Computed values

When a nitrogen dopant on an oxygen site next to a carbon dopant on an oxygen site (NO–CO) in monoclinic zirconium dioxide (charge +2, spin 1/2, on the O site with 3 Zr at a mean 2.09 Å and the O site with 3 Zr at a mean 2.09 Å, about C1 symmetry, nucleus: Zr with 6 O at 2.04 to 2.29 Å and 1 C at 2.41 Å, 2.41 Å from the atom with the most spin) is calculated with PBEsol on HSE06 geometries (remark: hardly checked against measurements for such a metal; much of the isotropic part may be the PAW potential's error; the isotropic part is numerically unsure by about 3 MHz; the orbital term is left out, and may be large; the isotropic part lacks core polarization), the isotropic ⁹¹Zr hyperfine coupling a is -17.9 MHz.